compound  symmetry  system  experimental value  functional  remark  result
Ag2ZnGeTe4  I-4  -  -  MACE-MPA-0 (machine-learned potential)  without LO-TO splitting  ω_max(Γ) 182 cm^-1
LuScAu2O6  P2/m  -  -  r2SCAN  -  average nearest-neighbor distance at the 4-coordinate Lu site 2.126 angstrom
Mo3Ni2  C2/m  in the Fe3Ni2 lattice  -  OFR2  -  theoretical band-gap energy 0.00 eV
Be3Zn2SeTe4  R3m  -  -  HSE06  -  theoretical band-gap energy 2.21 eV
ScTi5Ru2Al4  I4mm  -  -  r2SCAN  -  formation energy -0.49 eV per atom
TaNb2W2V  Cmmm  -  -  PBEsol  -  mean atomic volume 16.1 Å³/atom
CuGe2Sb3  Imm2  -  -  r2SCAN  -  formation energy 0.07 eV per atom
NiAs-type MgO  P63/mmc  -  MgO (periclase, Fm-3m): density 3.58 g/cm³ (298 K)  r2SCAN  -  density 3.552 g/cm³; mean nearest-neighbor separation 2.114 angstrom; unit cell dimension a 2.923 angstrom; c 5.092 angstrom; average nearest-neighbor distance at the 6-coordinate O site 2.114 angstrom
Ca2SnSiAs4  I-4  -  -  PET-OMAD-S (machine-learned potential)  without LO-TO splitting  ω_max(Γ) 407 cm^-1
LiNbO3-type ZnTiO3  -  +1.6% uniaxial strain parallel to [1-100]  -  rigid-ion Morse (force field)  -  mean atomic volume 10.2 Å³/atom
Ar  P6_3/mmc  at 3 GPa  -  optB86b-vdW  without LO-TO splitting  ω_max(Γ) 150 cm^-1
InAlPAs  Pmm2  ε_biax = -2.4% in the (010) plane  -  r²SCANh  -  theoretical Eg^dir 1.919 eV
InAl2P2Bi  I-4m2  -  -  LDA  -  formation energy -0.19 eV per atom
TiRu2RhAl2  Cmmm  +1.2% uniaxial strain along [010]  -  r²SCAN+SOC  -  average DOS within approximately ±0.2 eV of the Fermi level 0.356 states/eV per atom; ΔE vs. the undeformed cell 1.725 meV atom⁻¹; uniaxial stress (tension positive) 3.451 GPa
Ba2Ca2IBr7  Cm  -  -  r²SCAN+D3(BJ)  -  reciprocal of the direction-averaged inverse hole effective mass 1.373 mₑ
HgZn7S8  P3m1  -  -  PBEsol  -  reciprocal of the direction-averaged inverse hole effective mass 0.535 mₑ; Voigt–Reuss–Hill shear modulus 31.19 GPa; isotropic Young's modulus in the Voigt–Reuss–Hill (VRH) scheme 82.24 GPa; C11 117.2 GPa; C12 57.34 GPa